rMS-RPBEl run on C6 Nb2 Si3 Ta1 (No. 156), cell parameters taken from TaTi2Si3C6 finished: density of states within about 0.4 eV of the Fermi level = 0.287 states/eV per atom